Calculated properties

GeHfSiO6 in P1 was studied in GGA-PBEsol (remark: doubtful: the cell and its end members may not have kept one structure), where its energy of mixing from GeSi2O6 and GeHf2O6 in the C2 structure equals 16.01 meV/atom.
Within PBE+D3(BJ), the (11-20) surface of wurtzite SnC in P63mc (7.1 Å film, hydrogen-capped) is found to have an ionization potential of 4.7 eV.
The (110) surface of rock-salt PbSe in Fm-3m (8.6 Å film) was studied in r²SCAN, where its mean distance to the nearest neighbour equals 2.861 Å, its distance between the film's outermost nuclei equals 6.483 Å and its shortest distance between two atoms equals 2.856 Å.
Hf5Co4Ni in P4/mmm was studied in PET-OMat-S (machine-learned potential), where its formation energy equals -0.4 eV per atom.
Within GGA-PBE, a 2D slab of HfSSe in P3m1 (N = 2 layers) (remark: doubtful) is found to have an ionization potential of 5.9 eV.
Within GGA-PBE, the (110) surface of LuAuSn in F-43m (9.4 Å film) is found to have a mean distance to the nearest neighbour of 2.847 Å, a distance between the film's outermost nuclei of 7.556 Å and a shortest distance between two atoms of 2.781 Å.
a (110)-oriented B2 ZrOs surface (11.6 Å slab) was studied in r²SCAN, where its density of states within about 0.2 eV of the Fermi level equals 0.613 states/eV per atom.
Within DFT-LDA, a (010)-oriented YSc2In2N5 surface in Imm2 (9.2 Å slab) is found to have an electron affinity of 3.3 eV.